First-principles data

DFT-PBEsol run on GaIn4P5 (Imm2), at 0.5 GPa finished: reciprocal of the direction-averaged inverse hole effective mass = 0.145 m_e
DFT-PBEsol run on MgZn4S4Se (R3m, No. 160), +0.75% uniaxial strain parallel to [1-100] finished: reciprocal of the direction-averaged inverse hole effective mass = 0.417 m_e, strain energy = 0.367 meV atom⁻¹, applied uniaxial stress (σ > 0 for tension) = 0.649 GPa